First-principles data

Compound; Symmetry; System; Theory; Remark; Result
BaSr2Ti3O9; P-3m1; +1.6% uniaxial strain parallel to [11-20]; DFT (PBEsol); doubtful: the result may have an error that comes from the set-up or the analysis; electron effective mass 0.55 electron masses
Sn2Ge9Si5; R3m; -; PET-OMat-S (machine-learned potential); -; "elastic constant C44 35.83 GPa; Poisson's ratio (Hill average) 0.225; Vickers hardness (empirical estimate) 6.065 GPa; longitudinal speed of sound in a polycrystal 5.043 km/s; transverse speed of sound in a polycrystal 3.006 km/s; elastic Debye temperature 343.0 K"
RbBiCl6; R-3m; -; hybrid DFT (HSE06); -; calculated smallest direct gap 1.940 eV
MgZrRuRh; P-43m; -; rev-vdW-DF2; -; density of states within about 0.4 eV of the Fermi level 0.483 states/eV per atom
MoPd7; P-6m2; -; SevenNet-l3i5 (machine-learned potential); -; "elastic constant C44 39.67 GPa; Poisson's ratio (Hill average) 0.377; longitudinal speed of sound in a polycrystal 4.571 km/s; transverse speed of sound in a polycrystal 2.028 km/s; elastic Debye temperature 274.0 K"
CaFeCoC2; I-4m2; -; hybrid DFT (HSE06); -; bulk modulus 146 GPa
AlNbO4; P21212; +1% biaxial strain in the (100) plane, other dimensions held; hybrid DFT (HSE06); -; calculated smallest direct gap 4.103 eV
GeSiO4; Fdd2; +1.5% uniaxial strain parallel to [001]; DFT (r2SCAN); -; "hole mass (harmonic mean over directions) 2.245 m_e; energy relative to the unstrained cell 0.720 meV/atom; uniaxial stress, positive in tension 1.119 GPa"
MgBe7S5Se3; P3m1; -; DFT (r2SCAN); -; "hole mass (harmonic mean over directions) 0.582 m_e; median energy of the optical transitions 7.553 eV"
Ga4TeSe3; P6_3mc; +1.5% axial strain along [1-100] at fixed cross-section; optB88-vdW; -; calculated smallest direct gap 0.271 eV
RuAl3; P63/mmc; -; DFT (PBEsol); -; bulk modulus 148 GPa
ScF3; P63/mmc; on the lattice of YF3; WC; doubtful; electron effective mass 4.45 electron masses
Mg2STe; Cm; -; LAK; doubtful: it includes the strain energy of another functional's geometry; formation energy -1.2 eV per atom
Sc3Au2In; P4/mmm; -; DFT (r2SCAN); -; "elastic constant C33 110.3 GPa; elastic constant C44 54.83 GPa; Poisson's ratio (Hill average) 0.339; longitudinal speed of sound in a polycrystal 4.048 km/s; transverse speed of sound in a polycrystal 1.998 km/s; elastic Debye temperature 244.2 K"
BaLaBiZrO6; R3; -; SevenNet-0 (machine-learned potential); -; lowest optical phonon at the zone centre (negative if imaginary) 79.16 cm⁻¹
Li2MgSiS2Te2; C2; -; hybrid DFT (HSE06); -; formation energy -1.0 eV per atom